DFT results

compound  functional  remark  harmonic free energy of adsorption at 10 Pa (200 °C) [eV]  harmonic free energy of adsorption at 10 Pa (300 °C) [eV]  harmonic free energy of adsorption at 10 Pa (400 °C) [eV]
MoO2Cl adsorbed on Mo(321)  RPBE//rev-vdW-DF2  the same calculation in rev-vdW-DF2 missed its lab check on binding energies  -3.37  -3.07  -2.77